Simulation summary

With HSE06 hybrid DFT, we obtain for O_i near the SiO<sub>2</sub>/4H-SiC interface, polar (0001) and (000-1) faces (3.1 Å into the amorphous SiO2 from interface 1, the Si face, (0001), of 4H-SiC against SiO2, bonded to 1 O + 1 Si at charge 0, bonded to 2 Si at charge -2) (remark: one site in one model) a total spin moment in charge state 0 of 0.00 μB, a shortest bond length of the O atom, to O, charge state 0 of 1.430 angstrom and a q<sub>IAO</sub>(O), charge state 0 of -0.50 e.